ScAl7N8 (#8), W_{i}, ordered phase of the alloy / r²SCAN with HSE06 band edges (remark: a lower state may be missing) / zero-phonon line for hole capture in charge state +1: 2.96 eV / structural relaxation energy after a defect of charge +1 captures a hole: 0.58 eV / average phonon energy ⟨ħω⟩ for hole trapping at a defect of charge +1: 78 meV / lower bound on the Huang–Rhys factor S for hole capture in charge state +1: 7.5 / classical energy barrier for hole capture by multiphonon emission at charge +1: 2.44 eV / emission FWHM at room temperature for hole capture in charge state +1: 0.52 eV
3R-MoS2 (#160), H_{i} / r²SCAN+rVV10 with HSE06 band edges (remark: a lower state may be missing; a charge may not be stable; not checked against measurements) / zero-phonon line for hole capture in charge state 0: 0.95 eV / structural relaxation energy after a defect of charge 0 captures a hole: 0.55 eV
rhombohedral BaTiO3 (R3m), La on Ti's site / HSE06 (remark: not checked against measurements) / 0–0 transition energy for electron capture starting from charge state 0: 3.72 eV / relaxation energy for electron capture in charge state 0: 1.31 eV / ⟨ħω⟩ (e⁻ capture, initial q = 0): 52 meV / Huang–Rhys factor (lower bound) for electron capture in the 0 charge state: 25.1 / classical nonradiative multiphonon (NMP) barrier for electron capture in charge state 0: 1.10 eV / emission peak energy for radiative electron capture in charge state 0: 2.40 eV
sinoite (Si2ON2), Pt_{i} / HSE06 (remark: a lower state may be missing; this method missed its lab check on levels) / 0–0 transition energy for electron capture starting from charge state +1: 4.07 eV / relaxation energy for electron capture in charge state +1: 1.51 eV / ⟨ħω⟩ (e⁻ capture, initial q = +1): 59 meV / classical nonradiative multiphonon (NMP) barrier for electron capture in charge state +1: 1.08 eV / emission peak energy for radiative electron capture in charge state +1: 2.56 eV / FWHM at room temperature of the luminescence from electron capture by a centre of charge +1: 0.78 eV